Calculated properties

compound; space group; system; method; remark; result
AlPtLu(010) slab; Pnma; film 8.7 angstroms in thickness; HSEsol+SOC; doubtful: it includes the strain energy of another functional's geometry; surface energy 1.80 J/m2
Mo₈V(110) slab; I4/mmm; film 13.2 angstroms in thickness; GGA-PBEsol; -; surface energy 3.07 J/m2
Al₅Rh₄Nb(110) slab; P4/mmm; film 8.3 angstroms in thickness; HISS; doubtful: it includes the strain energy of another functional's geometry; surface energy 2.19 J/m2
MnCs₂Br₆(111) slab; Fm3̄m; film 12.2 angstroms in thickness; HISS; -; ionization energy 7.23 eV
ordered FeAsSb₀.₂₅P₀.₇₅; Cm; -; PET-OMat-S (machine-learned potential); -; "transverse speed of sound in a polycrystal 3.822 km/s; elastic Debye temperature 511.9 K"
Os₂GdSi₂; I4/mmm; -; HSEsol; -; "density of states within about 0.4 eV of the Fermi level 0.378 states/eV per atom; spin polarisation near the Fermi level -3.63 %; largest spin moment on one atom 7.139 μB"
ordered YSc₃Sb₀.₅As₃.₅; Imm2; -; r²SCAN; -; "density 5.097 g/cm³; mean distance to the nearest neighbour 2.759 Å; lattice constant a 7.970 Å; lattice constant b 11.23 Å; lattice constant c 7.962 Å; mean distance from Sb to its 6 nearest neighbours 2.883 Å"
Sr2Pd4GeBi3; P-4m2; neutral Pd-on-Bi antisite (4-fold site), 30-atom cell, from the pure elements; AM05; doubtful: it includes the strain energy of another functional's geometry; formation energy 0.78 eV